compound  symmetry  case  theory  remark  E_f [eV per atom]  observed
MoWO6  Cmcm  ordered Cmcm structure with 67% unlike-atom pairs  GGA-PBE  -  -2.1  -
WHf2ReS5Se3  Pm  -  r2SCAN+D3(BJ)  -  -1.0  -
PbNbO3  Pm-3m  -  GGA-PBE  -  -2.0  -
AuAg7InPb  Pm  -  MACE-MPA-0 (machine-learned potential)  -  0.1  -
Hf3C2  P63/mmc  -  LDA  doubtful: it includes the strain energy of another functional's geometry  -0.8  -
RuCoBa3O6  C2/c  -  PBE+U  -  -2.3  -
AlInCdSe4  -  freestanding sheet  TPSS  doubtful: it includes the strain energy of another functional's geometry  -0.6  -
ZrSi3O8  R3m  -  SevenNet-0 (machine-learned potential)  -  -2.9  -
MoWVS6  -  freestanding sheet  PET-OMat-S (machine-learned potential)  -  -0.9  -
Mo2P  I41/amd  -  revPBE  doubtful: it includes the strain energy of another functional's geometry  0.2  -
MnP4  I4/mmm  initial space group: Immm  GGA-PBE  not the ground state; doubtful: it includes the strain energy of another functional's geometry  0.2  -
Pt3ZrSi3Ge  Pm  -  GGA-PBE  doubtful: it includes the strain energy of another functional's geometry  -0.5  -
LuGaO3  R-3  -  SevenNet-0 (machine-learned potential)  -  -2.7  -
CrNiSi  Pnma  -  GGA-PBE  -  -0.4  -
CdSnS2  R3m  -  rev-vdW-DF2  -  -0.4  -
NbScO4  Pmn21  -  MACE-MPA-0 (machine-learned potential)  -  -3.0  -
Ti3Ta2Si  P63/mmc  -  GGA-PBEsol  -  -0.2  -
V4ZnCdO8  F-43m  -  GGA-PBE  doubtful: it includes the strain energy of another functional's geometry  -1.9  -
CaSrF4  Imma  -  PET-MAD-S 1.6 (machine-learned potential)  -  -4.3  -
HfSi3C2Ge2  P3m1  -  GGA-PBE  doubtful: it includes the strain energy of another functional's geometry  0.2  -
InLiF2  P4/mmm  -  GGA-PBEsol  -  -2.1  -
ReNbS2Se2  P-6m2  -  rev-vdW-DF2  -  -0.7  -
BaSr2TiWO8  R3m  -  revPBE  doubtful: it includes the strain energy of another functional's geometry  -2.6  -
HgCd4S5  P3m1  -  LDA  doubtful: it includes the strain energy of another functional's geometry  -0.6  -
HfTa3Si4  Pm  -  MS2  doubtful: it includes the strain energy of another functional's geometry  -0.4  -
Hg2PI  P3m1  -  LDA  -  -0.2  -
FeAlO3  R32  -  LDA  doubtful: it includes the strain energy of another functional's geometry  -2.4  -
WZrHfN3  P3m1  -  RPBE  -  -0.9  -
Al2In2Ba  Imm2  -  SevenNet-l3i5 (machine-learned potential)  -  -0.3  -
PbSi4C3Ge2  R3m  -  PET-OMat-S (machine-learned potential)  doubtful: it includes the strain energy of another functional's geometry  0.1  -
Ga2CdO4  Cc  -  LDA  doubtful: it includes the strain energy of another functional's geometry  -1.7  Ga2CdO4 (cubic): formation enthalpy = -1355.6 kJ/mol (298 K)
Cd2La  P6/mmm  -  SCAN  doubtful: it includes the strain energy of another functional's geometry  -0.5  -